Within GGA-PBEsol, LiTaO2 in P6_3/mmc (remark: doubtful) is found to have an effective mass of electrons of 1.41 mₑ. Within SCAN+rVV10, a substitutional Pd impurity at the Ag site (PdAg) (13-fold site) in Ag2Cu in P4/nmm (1 out of 16) (remark: doubtful: it includes the strain energy of another functional's geometry) is found to have a substitution energy E_sub of -0.4 eV. A neutral Ag vacancy defect (VAg) in Ag2RhCl6 in R-3 (36-atom cell, chemical potentials of the pure elements) was studied in rVV10, where its formation energy E_f equals 1.3 eV. Within HSE, NbCo3Al2 in P4/mmm (remark: doubtful: it includes the strain energy of another functional's geometry) is found to have an E_f of -0.2 eV atom⁻¹. Sn2Si7C in R3m was studied in HSE (remark: doubtful: it includes the strain energy of another functional's geometry), where its E_f equals 0.3 eV atom⁻¹. Within HSEsol, the (10-10) PbAl2ZrO6 surface in P-3m1 (9.0 Å thin film) is found to have an ionization potential of 5.8 eV. Within GGA-PBEsol, Zr4In2N in I4_1/amd (remark: without LO-TO splitting) is found to have a top zone-centre optical mode of 576 cm⁻¹. A (001) film of SrMgZn (~8 Å thick, indexed on the ordered crystal's axes, outermost Sr replaced by Ca) was studied in LDA+U, where its calculated electronic band gap equals 0.0 eV. Within vdW-DF, a (100) film of HfAgZn (thickness: approx. 8 Å, indexing: ordered cell) is found to have a calculated electronic band gap of 0.0 eV. TlAlSe2 in I4/mcm was studied in PBEsol+D3, where its average volume per atom equals 25 Å³/atom. Within r²SCAN, a substitutional S impurity at the P site (SP) in ordered GaP0.25As0.25Sb0.5 in I-4 (1 out of 4) is found to have a length of lattice vector a of 5.886 Å, a length of lattice vector c of 11.63 Å, an average distance from the dopant site to its 4 nearest neighbors of 2.477 Å and a lattice volume change on a per-atom basis of 1.282 %. The (100) surface of FeRhPd in P4/nmm (4.0 Å film) was studied in HSE (remark: doubtful), where its work function Φ equals 4.2 eV. Within HSEsol, a substitutional Te impurity at the Se site (TeSe) in Sc2CuSe in P2_1/m (1 out of 8) is found to have a DOS near E_F (about ±0.4 eV) of 0.485 states/eV per atom. the (10-10) Zr2NiZn3 surface in P6_3/mmc (4.4 Å thin film) was studied in HISS, where its DOS near E_F (about ±0.2 eV) equals 0.758 states/eV per atom. Within GGA-PBEsol, the (100) surface of MgSO4 in I-4 (5.2 Å film) is found to have a calculated direct gap E_g,dir of 5.499 eV. Within r²SCAN, a substitutional Sc impurity at the Zr site (ScZr) in ZrRuNiIn in F-43m (1 out of 8) is found to have a DOS near E_F (about ±0.4 eV) of 0.619 states/eV per atom. Within GGA-PBEsol, the (100) surface of KBH4 in P42/nmc (4.6 Å film) is found to have a calculated direct gap E_g,dir of 5.471 eV. Within PET-OMat-S (machine-learned potential), HfTaAg in P4/nmm is found to have an average volume per atom of 19 Å³/atom. A substitutional Se impurity at the Cl site (SeCl) in Rb2AgBr3Cl in Amm2 (25% Se doping) was studied in r²SCAN, where its DOS near E_F (about ±0.4 eV) equals 0.400 states/eV per atom. the (10-10) VMoF6 surface in R-3 (4.5 Å thin film) was studied in HISS, where its electron affinity χ equals 5.2 eV. Ga2Te4S in C2/m was studied in r²SCAN+D3(BJ), where its incompressibility equals 22 GPa. Ag3Cu7 in P4mm was studied in MACE-MPA-0 (machine-learned potential) (remark: without LO-TO splitting), where its top zone-centre optical mode equals 224 cm⁻¹. A neutral Ge vacancy defect (VGe) (next to 1 Ge, 2 Rh and 2 Ru) in La2Ru3RhGe4 in P-4m2 (30-atom cell, chemical potentials of the pure elements) was studied in r²SCAN, where its formation energy E_f equals 3.8 eV. A substitutional Bi impurity at the Mg site (BiMg) in γ-Mg2SiO4 (25% Bi doping) was studied in r²SCAN, where its net μ_spin per cell equals 1 μB and its largest local spin magnetic moment μ_spin equals 0.205 μB. CaVB4 in P6/mmm was studied in PET-MAD-S 1.6 (machine-learned potential), where its incompressibility equals 172 GPa. Within r²SCAN, neutral Li at an interstitial site (Li_{i}) in ordered Ba0.5Sr0.5Al2O4 in Imm2 (28-atom cell, chemical potentials of the pure elements) is found to have a formation energy E_f of 1.8 eV. A neutral O vacancy defect (VO) in RbMgBO3 in P2_13 (24-atom supercell) was studied in GGA-PBEsol, where its optical transition energy (median) equals 10.27 eV. Within HSE, YB6 in Pm-3m is found to have a DOS near E_F (about ±0.4 eV) of 0.107 states/eV per atom. Within HSE, the (10-10) LuAuIn surface in P-62m (13.3 Å thin film) is found to have a calculated electronic band gap of 0.0 eV. stannite Cu2ZnSiS4 in I-42m was studied in HSE12, where its calculated largest energy gap near the Fermi level equals 2.977 eV and its calculated occupied-unoccupied gap equals 2.977 eV. Measurements on Cu2ZnSiS4 (wurtz-stannite, Pmn21) find a band gap of 2.97 eV (300 K, indirect). Within GGA-PBEsol, the (001) surface of Ta2WMo8 in C2/m (20.5 Å film) is found to have a calculated electronic band gap of 0.0 eV. Se substituting for S in RhSnS in P-1 (1 in 12) was studied in r²SCAN, where its substitution energy E_sub equals 0.2 eV.